Relaxed structures from a DFT study of Si(OEt)4 adsorbed on bare β-Si3N4(0001)

They can include metastable forms and reference structures, such as a clean host or a free molecule. Learned potentials proposed many of the starting structures, and made any amorphous part.

A slab (C8H38N60O4Si46), relaxed in r2SCAN+rVV10 with the first 60 atoms held:
156
Lattice="13.1581 0 0 -6.5791 11.3953 0 0 0 31" pbc="T T F"
H 10.907 0.976 5
H 6.859 1.361 5
H 1.971 1.461 5
H 4.328 4.775 5
H 0.28 5.159 5
H 8.55 5.26 5
H -2.251 8.573 5
H 6.859 8.957 5
H 1.971 9.058 5
H 4.546 1.866 5.36
H -0.657 2.727 5.36
H 9.268 3.005 5.359
H -2.033 5.664 5.36
H 5.922 6.525 5.36
H 2.689 6.803 5.359
H 4.546 9.463 5.36
H -0.657 10.323 5.36
H -3.89 10.602 5.359
N 8.772 0 6.197
Si 10.487 0.212 6.197
Si 7.731 1.379 6.197
Si 1.52 2.207 6.197
N -0.203 2.392 6.197
N 4.609 2.426 6.197
N 8.752 2.779 6.197
N 2.193 3.798 6.197
Si 3.908 4.011 6.197
Si 1.152 5.177 6.197
Si 8.099 6.006 6.197
N -1.97 6.225 6.197
N 6.376 6.191 6.197
N 2.173 6.577 6.197
N -4.386 7.597 6.197
Si -2.672 7.809 6.197
Si 7.731 8.975 6.197
Si 1.52 9.804 6.197
N -0.203 9.989 6.197
N 4.609 10.023 6.197
N -4.406 10.375 6.197
N 4.386 0 7.649
N 10.985 1.02 7.649
N 1.97 1.372 7.649
N 6.782 1.406 7.649
Si 5.059 1.591 7.649
Si -1.152 2.42 7.649
Si 9.251 3.586 7.649
N -2.193 3.799 7.649
N 4.406 4.818 7.649
N 0.203 5.205 7.649
N 8.549 5.171 7.649
Si -1.52 5.389 7.649
Si 5.427 6.218 7.649
Si 2.672 7.384 7.649
N 4.386 7.597 7.649
N -2.173 8.617 7.649
N 1.97 8.969 7.649
N 6.782 9.003 7.649
Si 5.059 9.188 7.649
Si -1.152 10.017 7.649
Si -3.908 11.183 7.649
N 8.768 0.009 9.113
Si 10.501 0.19 9.104
Si 7.747 1.407 9.066
Si 1.505 2.198 9.096
N -0.227 2.358 9.137
N 4.648 2.418 9.109
N 8.745 2.824 9.114
N 2.197 3.795 9.109
Si 3.921 3.984 9.063
Si 1.17 5.194 9.068
Si 8.07 6.012 9.067
N -1.931 6.209 9.117
N 6.35 6.164 9.11
N 2.151 6.617 9.115
N 8.769 7.599 9.12
Si -2.661 7.782 9.069
Si 7.734 9.004 9.088
Si 1.492 9.813 9.065
N -0.231 9.953 9.109
N 4.646 10.019 9.104
N -4.419 10.411 9.105
N 6.802 1.335 10.527
N 4.339 4.84 10.522
N 0.232 5.098 10.546
N 8.61 5.242 10.537
N -2.252 8.619 10.537
N 2.019 9.046 10.53
N 10.887 1.031 10.575
N 2.043 1.423 10.55
Si 5.073 1.573 10.62
Si -1.195 2.377 10.615
Si 9.244 3.612 10.636
Si -1.495 5.383 10.641
Si 5.406 6.223 10.623
Si 2.663 7.426 10.631
N 4.377 7.6 10.586
N 6.795 8.931 10.556
Si 5.044 9.198 10.631
Si -1.166 9.992 10.633
Si -3.894 11.179 10.621
N -2.181 11.387 10.588
N -2.181 3.79 10.651
Si 7.945 1.459 11.764
Si 3.875 3.801 11.761
Si 1.396 5.285 11.76
Si 7.909 6.156 11.778
Si -2.724 7.571 11.777
Si 1.334 9.979 11.765
Si 7.895 9.065 11.853
Si 10.507 0.101 11.994
N -0.189 2.161 12.029
Si 1.526 2.223 11.959
N 4.613 2.4 12.024
N 8.701 2.848 12.027
N -1.929 6.204 12.047
N 6.328 6.171 12.037
N 2.162 6.659 12.044
N -0.246 9.953 12.04
N 4.617 10.028 12.003
N -4.369 10.384 12.011
N 8.742 0.012 12.245
N 2.204 3.835 12.177
N 8.767 7.585 12.254
H 6.389 9.026 13.057
O 10.985 1.067 13.379
O 1.598 1.538 13.459
Si -0.38 1.44 13.614
H 3.573 1.062 13.731
H -1.532 4.114 13.792
H 0.216 4.318 13.953
C 6.706 9.032 14.136
O 13.123 0.015 14.327
C 2.662 1.062 14.328
H 7.776 9.131 14.31
H 8.607 2.306 14.358
H 4.907 10.125 14.381
C -0.689 3.961 14.474
H 6.356 8.064 14.495
H 2.396 0.04 14.582
H 9.621 0.033 14.563
C 10.246 0.918 14.667
C 5.94 10.201 14.718
O -0.532 2.573 14.782
C 9.441 2.134 15.03
H 10.061 3.027 15.029
H 3.012 2.982 15.24
H 11.01 0.732 15.417
C 2.762 1.961 15.534
H -0.967 5.804 15.518
C -0.859 4.744 15.752
H 5.973 10.143 15.812
H 9.062 1.979 16.044
H 1.823 1.979 16.089
H 3.552 1.592 16.191
H -1.747 4.414 16.294
H 0.008 4.612 16.401

A slab (C8H38N60O4Si46), relaxed in r2SCAN+rVV10 with the first 60 atoms held:
156
Lattice="13.1581 0 0 -6.5791 11.3953 0 0 0 31" pbc="T T F"
H 10.907 0.976 5
H 6.859 1.361 5
H 1.971 1.461 5
H 4.328 4.775 5
H 0.28 5.159 5
H 8.55 5.26 5
H -2.251 8.573 5
H 6.859 8.957 5
H 1.971 9.058 5
H 4.546 1.866 5.36
H -0.657 2.727 5.36
H 9.268 3.005 5.359
H -2.033 5.664 5.36
H 5.922 6.525 5.36
H 2.689 6.803 5.359
H 4.546 9.463 5.36
H -0.657 10.323 5.36
H -3.89 10.602 5.359
N 8.772 0 6.197
Si 10.487 0.212 6.197
Si 7.731 1.379 6.197
Si 1.52 2.207 6.197
N -0.203 2.392 6.197
N 4.609 2.426 6.197
N 8.752 2.779 6.197
N 2.193 3.798 6.197
Si 3.908 4.011 6.197
Si 1.152 5.177 6.197
Si 8.099 6.006 6.197
N -1.97 6.225 6.197
N 6.376 6.191 6.197
N 2.173 6.577 6.197
N -4.386 7.597 6.197
Si -2.672 7.809 6.197
Si 7.731 8.975 6.197
Si 1.52 9.804 6.197
N -0.203 9.989 6.197
N 4.609 10.023 6.197
N -4.406 10.375 6.197
N 4.386 0 7.649
N 10.985 1.02 7.649
N 1.97 1.372 7.649
N 6.782 1.406 7.649
Si 5.059 1.591 7.649
Si -1.152 2.42 7.649
Si 9.251 3.586 7.649
N -2.193 3.799 7.649
N 4.406 4.818 7.649
N 0.203 5.205 7.649
N 8.549 5.171 7.649
Si -1.52 5.389 7.649
Si 5.427 6.218 7.649
Si 2.672 7.384 7.649
N 4.386 7.597 7.649
N -2.173 8.617 7.649
N 1.97 8.969 7.649
N 6.782 9.003 7.649
Si 5.059 9.188 7.649
Si -1.152 10.017 7.649
Si -3.908 11.183 7.649
Si 10.495 0.185 9.067
Si 7.749 1.402 9.069
Si 1.487 2.207 9.066
N -0.239 2.364 9.115
N 4.654 2.42 9.109
N 8.748 2.821 9.118
N 2.188 3.789 9.113
Si 3.914 3.982 9.065
Si 1.165 5.199 9.103
Si 8.075 6.013 9.068
N 6.352 6.149 9.115
N -1.929 6.223 9.135
N 2.159 6.61 9.104
N -4.386 7.602 9.11
Si -2.656 7.803 9.097
Si 7.747 9.001 9.062
Si 1.493 9.793 9.088
N -0.228 9.959 9.104
N 4.644 10.015 9.11
N -4.419 10.413 9.109
N 2.193 11.392 9.121
N 10.893 1.039 10.536
N 6.819 1.34 10.537
N 2.022 1.423 10.528
N 4.314 4.822 10.53
N 8.627 5.249 10.547
N 6.795 8.933 10.52
N 4.388 0.015 10.589
Si 5.087 1.591 10.634
Si -1.171 2.403 10.637
Si 9.245 3.612 10.642
N 0.244 5.113 10.574
Si -1.458 5.378 10.611
Si 5.395 6.189 10.632
Si 2.67 7.366 10.631
N 4.387 7.586 10.588
N -2.259 8.659 10.551
N 2.031 9.016 10.554
Si 5.063 9.166 10.623
Si -1.155 10.03 10.62
Si -3.898 11.201 10.622
N -2.191 3.817 10.656
Si 7.965 1.45 11.777
Si 1.344 2.351 11.765
Si 3.847 3.763 11.766
Si 7.883 6.16 11.764
Si 7.925 9.053 11.759
Si 3.874 11.369 11.778
Si 1.364 9.899 11.852
N -0.237 2.31 12.028
N 4.657 2.406 12.04
N 8.751 2.824 12.048
Si 1.234 5.252 11.995
N 6.309 6.136 12.045
N -1.765 6.37 12.019
N 2.161 6.583 12.005
Si -2.696 7.813 11.962
N -0.224 10.016 12.002
N 4.652 9.992 12.036
N -4.382 10.387 12.025
N 2.194 3.768 12.246
N 8.729 7.588 12.181
N 8.787 0.001 12.254
H 2.124 8.601 13.05
O 0.154 5.188 13.384
O -2.156 8.214 13.472
Si -1.067 6.547 13.612
H -2.304 10.937 13.705
H 10.444 4.147 13.799
H 9.346 5.525 13.804
C 1.961 8.89 14.125
H 0.015 2.587 14.282
O -0.023 7.564 14.348
H 1.339 9.768 14.291
C 10.082 4.975 14.417
H 1.91 6.789 14.389
H -3.773 9.048 14.431
H 1.723 4.468 14.538
H 2.974 9.074 14.483
C -2.691 9.003 14.567
C -2.086 10.379 14.614
C 0.654 4.615 14.671
C 1.331 7.649 14.722
H -1.005 10.321 14.735
O -2.002 5.855 14.763
C -0.043 3.343 15.059
H -1.091 3.524 15.284
H 8.575 3.827 15.399
H 0.488 5.388 15.418
H -2.47 8.421 15.462
H -2.514 10.913 15.467
C 9.404 4.483 15.67
H 1.375 7.717 15.816
H 0.44 2.972 15.967
H 10.1 3.925 16.298
H 9.015 5.321 16.251

A slab (C8H38N60O4Si46), relaxed in r2SCAN+rVV10 with the first 60 atoms held:
156
Lattice="13.1581 0 0 -6.5791 11.3953 0 0 0 31" pbc="T T F"
H 10.907 0.976 5
H 6.859 1.361 5
H 1.971 1.461 5
H 4.328 4.775 5
H 0.28 5.159 5
H 8.55 5.26 5
H -2.251 8.573 5
H 6.859 8.957 5
H 1.971 9.058 5
H 4.546 1.866 5.36
H -0.657 2.727 5.36
H 9.268 3.005 5.359
H -2.033 5.664 5.36
H 5.922 6.525 5.36
H 2.689 6.803 5.359
H 4.546 9.463 5.36
H -0.657 10.323 5.36
H -3.89 10.602 5.359
N 8.772 0 6.197
Si 10.487 0.212 6.197
Si 7.731 1.379 6.197
Si 1.52 2.207 6.197
N -0.203 2.392 6.197
N 4.609 2.426 6.197
N 8.752 2.779 6.197
N 2.193 3.798 6.197
Si 3.908 4.011 6.197
Si 1.152 5.177 6.197
Si 8.099 6.006 6.197
N -1.97 6.225 6.197
N 6.376 6.191 6.197
N 2.173 6.577 6.197
N -4.386 7.597 6.197
Si -2.672 7.809 6.197
Si 7.731 8.975 6.197
Si 1.52 9.804 6.197
N -0.203 9.989 6.197
N 4.609 10.023 6.197
N -4.406 10.375 6.197
N 4.386 0 7.649
N 10.985 1.02 7.649
N 1.97 1.372 7.649
N 6.782 1.406 7.649
Si 5.059 1.591 7.649
Si -1.152 2.42 7.649
Si 9.251 3.586 7.649
N -2.193 3.799 7.649
N 4.406 4.818 7.649
N 0.203 5.205 7.649
N 8.549 5.171 7.649
Si -1.52 5.389 7.649
Si 5.427 6.218 7.649
Si 2.672 7.384 7.649
N 4.386 7.597 7.649
N -2.173 8.617 7.649
N 1.97 8.969 7.649
N 6.782 9.003 7.649
Si 5.059 9.188 7.649
Si -1.152 10.017 7.649
Si -3.908 11.183 7.649
N 8.775 0.002 9.12
Si 10.509 0.195 9.089
Si 7.75 1.4 9.067
Si 1.493 2.208 9.102
N -0.225 2.364 9.104
N 4.651 2.409 9.115
N 8.742 2.813 9.109
N 2.204 3.799 9.113
Si 3.925 3.982 9.067
Si 1.174 5.197 9.065
Si 8.068 6.007 9.062
N -1.922 6.224 9.115
N 6.349 6.161 9.109
N 2.157 6.619 9.11
N 8.767 7.595 9.11
Si -2.666 7.785 9.068
Si 7.728 8.992 9.098
Si 1.491 9.809 9.069
N -0.238 9.964 9.118
N 4.648 10.017 9.104
N -4.425 10.412 9.135
N 6.812 1.318 10.536
N 4.337 4.836 10.53
N 0.247 5.124 10.53
N 8.603 5.217 10.52
N -2.28 8.644 10.546
N 2.009 9.035 10.537
N 10.914 1.05 10.554
N 2.027 1.454 10.574
Si 5.082 1.582 10.637
Si -1.136 2.429 10.63
Si 9.267 3.601 10.622
N -2.185 3.805 10.586
Si -1.478 5.376 10.631
Si 5.407 6.216 10.623
Si 2.657 7.409 10.634
N 4.373 7.591 10.589
N 6.79 8.909 10.553
Si 5.051 9.178 10.621
Si -1.171 9.998 10.641
Si -3.929 11.243 10.611
N -2.211 11.387 10.654
Si 7.954 1.469 11.778
Si 3.87 3.783 11.766
Si 1.397 5.25 11.766
Si 7.935 6.136 11.759
Si -2.696 7.543 11.762
Si 1.34 9.971 11.777
Si 10.482 0.03 11.852
Si 1.412 2.245 11.993
N -0.204 2.381 12.004
N 4.691 2.431 12.03
N 8.758 2.831 12.036
N -1.888 6.193 12.045
N 6.354 6.207 12.026
N 2.166 6.631 12.04
Si 7.743 8.953 11.964
N -0.242 9.965 12.047
N 4.596 9.992 12.003
N -4.631 10.481 12.02
N 2.218 3.817 12.247
N -4.355 7.565 12.182
N 8.763 0.013 12.254
H 11.221 1.338 13.054
O 2.007 1.345 13.379
O 7.13 9.222 13.476
Si -5.135 10.999 13.611
H 4.844 7.736 13.709
H -2.264 10.732 13.726
H -2.877 9.087 13.907
C 11.057 1.052 14.129
H 10.608 0.074 14.295
O -6.539 11.394 14.344
H -0.257 2.06 14.39
H 4.219 2.915 14.394
H 7.214 7.403 14.434
C -2.767 10.056 14.425
H 10.392 1.837 14.49
H 1.753 3.027 14.579
C 5.219 8.202 14.618
C 6.713 8.364 14.57
C 12.448 1.127 14.723
C 2.242 2.059 14.668
H 4.73 9.168 14.739
O -4.066 10.553 14.766
H 4.215 1.242 14.92
C 3.698 2.194 15.015
H 1.728 1.465 15.42
H -0.972 9.463 15.416
H 4.969 7.565 15.47
H 7.108 8.845 15.465
C -1.957 9.853 15.68
H 12.371 1.13 15.817
H 3.754 2.516 16.058
H -1.827 10.796 16.214
H -2.45 9.146 16.348

The free adsorbate (C8H20O4Si), relaxed in r2SCAN+rVV10:
33
C8H20O4Si
Si 0.011 -0.264 -0.112
C 0.836 -3.597 -0.233
C -0.261 -2.871 0.516
O 0.127 -1.548 0.878
H 1.748 -3.634 0.364
H 1.057 -3.098 -1.178
H 0.527 -4.622 -0.452
H -0.496 -3.39 1.449
H -1.174 -2.84 -0.088
C -0.496 3.24 1.575
C 0.025 2.349 0.472
O 0.006 0.995 0.921
H -0.471 4.286 1.263
H -1.524 2.978 1.829
H 0.114 3.129 2.471
H -0.587 2.457 -0.433
H 1.05 2.626 0.206
C 3.272 0.791 -0.352
C 2.582 -0.427 -0.928
O 1.206 -0.178 -1.209
H 3.171 1.643 -1.026
H 2.846 1.058 0.617
H 4.336 0.588 -0.212
H 3.043 -0.715 -1.875
H 2.673 -1.275 -0.241
C -3.338 0.959 -0.568
C -2.634 -0.375 -0.448
O -1.332 -0.318 -1.031
H -3.37 1.277 -1.611
H -4.362 0.882 -0.197
H -2.821 1.723 0.013
H -2.573 -0.68 0.604
H -3.191 -1.149 -0.984
